With r2SCAN, we obtain for CdAlSbS (Pca2₁, orthorhombic) a clamped-ion permittivity ε∞ computed with the r2SCAN functional of 7.73.
Calculations on the (110) surface plane of Co₂GaAl (P4/mmm, tetragonal) with r2SCAN yield a vacuum work function of 4.9 eV.
Calculations on orthorhombic MgSiN2 (Pna21) with diffusion Monte Carlo on cohesion (with LDA's fixed nodes, against r²SCAN+rVV10) yield a DMC correction to E_coh of -0.14 eV per atom.
With r²SCAN+rVV10, we obtain for NbVF6 (R-3) a magnetic moment of 0.5 μ_B/atom.